Computed values

Formula, System, Theory, Remark, Result
"ZrCl4 adsorbed on AlN(10-10), with one F on each top Al and one H on each top N", "coverage 1.08 per nm², intact", r2SCAN+rVV10, not checked against measurements, adsorption energy (negative if bound) -1.40 eV
HF on Si-terminated IrSi(011) (cell axes b < a < c) pre-covered with 5.1 F/nm², slab cell with a surface area of 1.57 nm², RPBE//rev-vdW-DF2, the same calculation in rev-vdW-DF2 missed its lab check on clean surfaces, adsorption energy (negative if bound) -0.03 eV; change in adsorption energy from the clean surface (positive if weaker) 0.09 eV
CHF₃ on α-cristobalite SiO₂ (101) with 4.9 F per square nanometre, "adsorbed without dissociation, 0.61/nm²", HSE06-D3//r2SCAN+rVV10, not checked against measurements, adsorption energy (negative if bound) -0.20 eV
"SiH₂I₂(ads) on (Co,Si)-terminated CoSi(100) with CO(ads) already present at 3.4 nm⁻²", slab cell with a surface area of 1.17 nm², rev-vdW-DF2, this method missed its lab check on clean surfaces; an adsorbed state may be short-lived, adsorption energy (negative if bound) -2.37 eV
"EtSH adsorbed on chlorinated α-Al2O3(0001), with 5.1 terminal Cl and 5.1 bridging OH per nm²", "adsorbed without dissociation, 0.73/nm²", r2SCAN+rVV10, not checked against measurements, adsorption energy (negative if bound) -0.62 eV
atomic Zn adsorbed on Rh(111) precovered with 15.9 Zn per nm², 1.01 nm² cell, RPBE//rev-vdW-DF2, the same calculation in rev-vdW-DF2 missed its lab check on clean surfaces, adsorption energy (negative if bound) -0.05 eV; change in adsorption energy from the clean surface (positive if weaker) 1.16 eV
"Al(CH₃)₂Cl(ads) on (Al,Ni)-terminated NiAl(110) with CH₃(ads) already present at 7.5 nm⁻²", slab cell with a surface area of 0.94 nm², r2SCAN+rVV10//rev-vdW-DF2, the same calculation in rev-vdW-DF2 missed its lab check on clean surfaces; an adsorbed state may be short-lived; the layer has a lower arrangement that the search missed, adsorption energy (negative if bound) -0.60 eV
SiH3CH3 adsorbed on Si-terminated NbSi2(10-12) precovered with 16.3 F per nm², 1.53 nm² cell, optB88-vdW//rev-vdW-DF2, the same calculation in rev-vdW-DF2 missed its lab check on clean surfaces; the surface itself rearranges; it may split as it lands; the layer has a lower arrangement that the search missed; may include a further rebuilding of the surface, adsorption energy (negative if bound) -0.41 eV
"GaMe3 adsorbed on fluorinated wurtzite ZnO(0001), with 5.6 bridging F per nm²", "coverage 0.92 per nm², intact", r2SCAN+rVV10, not checked against measurements; the slab has an unscreened polarization field, adsorption energy (negative if bound) -1.34 eV
SiH₃N(CH₃)₂ on the Ni/Si-terminated (111) surface of NiSi at an initial Cl coverage of 6.9 atoms nm⁻², slab cell with a surface area of 1.16 nm², r2SCAN+rVV10//rev-vdW-DF2, the same calculation in rev-vdW-DF2 missed its lab check on clean surfaces, adsorption energy (negative if bound) -0.82 eV
HCl adsorbed on a silicon-terminated NiSi₂(111) slab precovered with 9.5 chlorine atoms per nm², slab cell with a surface area of 1.15 nm², r2SCAN+rVV10//rev-vdW-DF2, the same calculation in rev-vdW-DF2 missed its lab check on clean surfaces; the surface itself rearranges, adsorption energy (negative if bound) -0.20 eV; change in adsorption energy from the clean surface (positive if weaker) -0.01 eV
CF₂ on clean 4H-SiC(112̄0), "adsorbed without dissociation, 0.93/nm²", rev-vdW-DF2//r2SCAN+rVV10, "the same calculation in r2SCAN+rVV10 missed its lab check; at best metastable, as a reacted form is lower in r2SCAN+rVV10", adsorption energy (negative if bound) -3.06 eV
Co(Me-amd)2 adsorbed on Si-terminated CoSi2(111) precovered with 5.4 CH3 per nm², "1.49 nm² cell, Me-amd: N,N'-dimethylacetamidinate", optB88-vdW//rev-vdW-DF2, the same calculation in rev-vdW-DF2 missed its lab check on clean surfaces; the surface itself rearranges; an adsorbed state may be short-lived, adsorption energy (negative if bound) -2.96 eV; change in adsorption energy from the clean surface (positive if weaker) 1.13 eV
adsorbed MoO₂Cl₂ on Mo(321) with preadsorbed Cl at 7.2 atoms/nm², slab cell with a surface area of 1.11 nm², RPBE//rev-vdW-DF2, "the same calculation in rev-vdW-DF2 missed its lab check on clean surfaces; the layer rearranges into a higher form than its reference, and a lower one may exist", adsorption energy (negative if bound) -0.41 eV
HfCp2Cl2 adsorbed on bare Ru(0001), "adsorbed without dissociation, 0.99/nm²", rev-vdW-DF2, "the same calculation in r2SCAN+rVV10 missed its lab check; partly dissociated, with a bond stretched by over 18%", adsorption energy (negative if bound) -3.19 eV
CHF₃ on the hydroxylated (001) facet of monoclinic-phase HfO₂ bearing 7.6 bridging OH nm⁻², "adsorbed without dissociation, 0.95/nm²", rev-vdW-DF2//r2SCAN+rVV10, not checked against measurements, adsorption energy (negative if bound) -0.34 eV